Calculated properties

Formula & Symmetry & Case & Method & Remark & IP [eV] & experimental value \\
\hline
ScYN2 & P4/mmm & (110) surface, 7.0 Å film & PBEsol & - & 3.17 & - \\
Be3 Cd1 S3 Se1(11-20) & R3m & 9.0 Å film & HSE03 & - & 5.82 & - \\
Al1 N1(110) & F-43m & 6.2 Å film & PBEsol & - & 5.75 & Al1 N1 (P63mc): ionisation energy 9.5 eV (air-exposed epitaxial film, unchanged after sputter and anneal, synchrotron ARUPS) \\
2H-SiC & P63mc & (10-10) surface, 10.7 Å film, hydrogen-capped & HSE06@PBE & - & 5.53 & - \\
S4 Se2 Sn3 & - & nanosheet & r2SCAN & - & 6.83 & - \\
Ge2BiSbTe5 & Cm & (010) surface, 6.2 Å film & HSE06 & doubtful: differences from other cells or methods may come from unequal k-meshes, smearings or other settings & 4.89 & - \\
chalcopyrite AgGaSe2(110) & - & 4.3 Å film & PBE & - & 6.00 & - \\
Cl1 Cr1 O1 & Pmmn & nanosheet, 2 layers & rVV10 & - & 5.87 & - \\
Mg1 O2 Zn1(11-20) & R3m & 8.1 Å film & HSE03 & - & 6.37 & - \\
Ir1 Li2 O6 Re1(11-20) & R-3 & 5.1 Å film & LDA & - & 5.27 & - \\
MoW3P4Br4 & - & sheet & PW91 & doubtful & 3.34 & - \\
HfSTe & - & sheet, under +2% of biaxial strain in its plane & HSEsol & doubtful & 5.21 & - \\
BN & F-43m & (110) surface, 7.6 Å film & RPBE & - & 6.44 & - \\
HgSO4 & Pmn21 & (100) surface, 6.6 Å film & PBEsol & - & 7.51 & - \\
bulk Janus 3R-MoSSe & - & nanosheet, 3 layers & PBE+D3(BJ) & doubtful & 3.94 & - \\
InAu3O2 & R-3m & (0001) surface, 6.8 Å film & PBEsol & - & 4.78 & - \\